* Sillén-type BaBiO2Br: DFT (r2SCAN) ΔE(VB1–VB2) 0.48 eV
* NaV5Te8 (#8): r²SCAN+rVV10 Néel temperature 388 K, magnetic transition temperature (MFA) 732 K, paramagnetic Curie–Weiss temperature 598 K, energy width of the spin-wave spectrum 363 meV, maximum spin-wave velocity 14 km s⁻¹, magnon velocity (minimum) 10 km s⁻¹